First-principles data

Calculations on cubic NaBaZnSb (No. 216) with HSE06 hybrid DFT (remark: doubtful) yield a hole conductivity effective mass (directional harmonic mean) of 0.669 m_0.
With LDA (VWN), we obtain for trigonal AlPGeS (No. 156) a hole conductivity effective mass (directional harmonic mean) of 0.461 m_0.
Calculations on NaAlSiS4 (I-4) (on the lattice of AgAlSiS4) with MS0 (remark: doubtful) yield a hole conductivity effective mass (directional harmonic mean) of 2.314 m_0.
With HSE06 hybrid DFT, we obtain for monoclinic HfGeN2O (No. 9) ((001)-plane biaxial strain: -0.5%) (remark: doubtful) a hole conductivity effective mass (directional harmonic mean) of 2.774 m_0.
With BEEF-vdW, we obtain for monoclinic CsRbK4I6 (No. 12) a hole conductivity effective mass (directional harmonic mean) of 1.234 m_0.
With DFT (PBEsol), we obtain for rhombohedral ScGaB2O6 (No. 148) (at the lattice parameters of LuScB2O6) a hole conductivity effective mass (directional harmonic mean) of 2.141 m_0.
With SCAN, we obtain for hexagonal PtSSe (No. 186) (at the lattice parameters of HfSSe) a hole conductivity effective mass (directional harmonic mean) of 1.212 m_0.
With rVV10+SOC, we obtain for trigonal SrPb2Te3 (No. 164) a hole conductivity effective mass (directional harmonic mean) of 0.114 m_0, a G_Hill of 20.91 GPa, a Young's modulus (Voigt–Reuss–Hill average) of 52.90 GPa, a single-crystal elastic constant C11 of 63.56 GPa and a single-crystal elastic constant C12 of 18.57 GPa.
Calculations on Ga2Si2O7 (C2/m) with GLLB-SC (remark: doubtful: the differences between the cells may be largely numerical noise or rounding) yield a hole conductivity effective mass (directional harmonic mean) of 1.662 m_0.
With r2SCAN meta-GGA, we obtain for trigonal HfSnO4 (No. 164) (remark: doubtful: the smearing may have much effect on the result) a hole conductivity effective mass (directional harmonic mean) of 2.859 m_0.
With rVV10, we obtain for monoclinic C20H18 (No. 5) ((001)-plane biaxial strain: +1.2%) a hole conductivity effective mass (directional harmonic mean) of 3.296 m_0, a strain energy of 0.091 meV/atom and an average in-plane stress (tensile positive) of 0.141 GPa.
Calculations on monoclinic Cu2ZrO3 (No. 11) with r2SCAN+D3(BJ) (remark: doubtful) yield a hole conductivity effective mass (directional harmonic mean) of 3.506 m_0.
Calculations on tetragonal Sr2Lu2O5 (No. 123) with HISS (remark: doubtful) yield a hole conductivity effective mass (directional harmonic mean) of 1.300 m_0.
With TM, we obtain for rhombohedral BaGa2B2O7 (No. 155) (remark: doubtful) a hole conductivity effective mass (directional harmonic mean) of 8.202 m_0.
With DFT (PBEsol), we obtain for Na2HfF6 (P-31m) (remark: doubtful) a hole conductivity effective mass (directional harmonic mean) of 8.843 m_0.
Calculations on rhombohedral SrLa2SnO6 (No. 148) (at the lattice parameters of CaLa2SnO6) with SG4 yield a hole conductivity effective mass (directional harmonic mean) of 1.080 m_0.
With DFT-LDA, we obtain for C6Cl4Te6Ru2 (C2/m) (at 2 GPa) a hole conductivity effective mass (directional harmonic mean) of 1.007 m_0.
Calculations on tetragonal Ag2ZnSiO4 (No. 82) with DFT-LDA yield a hole conductivity effective mass (directional harmonic mean) of 2.251 m_0.
Calculations on trigonal CdMg7S6Se2 (No. 156) with r2SCAN meta-GGA yield a hole conductivity effective mass (directional harmonic mean) of 0.698 m_0.
Calculations on rhombohedral Pb3SnMgTe5 (No. 160) (uniaxial [11-20] strain of -3%, laterally clamped) with r2SCAN meta-GGA yield a hole conductivity effective mass (directional harmonic mean) of 0.128 m_0, a strain energy of 7.175 meV/atom and a stress along the uniaxial loading direction (positive for tension) of -2.404 GPa.
Calculations on C14H8Se2 (P21/c) with DFT-LDA (remark: doubtful) yield a hole conductivity effective mass (directional harmonic mean) of 3.408 m_0.
Calculations on CdZn4SeTe4 (Cm) (+2.4% shear strain between [0001] and [1-100]) with DFT (PBEsol) (remark: doubtful: it relaxed to a cell whose proportions differ from the given one's by over 8%) yield a hole conductivity effective mass (directional harmonic mean) of 0.200 m_0, a strain energy of 0.917 meV/atom and a σ_shear of 0.437 GPa.
With r2SCAN meta-GGA, we obtain for Al7P2BiSb4 (R3m) (remark: doubtful: the gap is so narrow that the bands may be inverted) a hole conductivity effective mass (directional harmonic mean) of 0.204 m_0.
With DFT (PBEsol), we obtain for Tl2HCl (P4/mmm) (remark: doubtful: the gap is so narrow that the bands may be inverted) a hole conductivity effective mass (directional harmonic mean) of 0.286 m_0.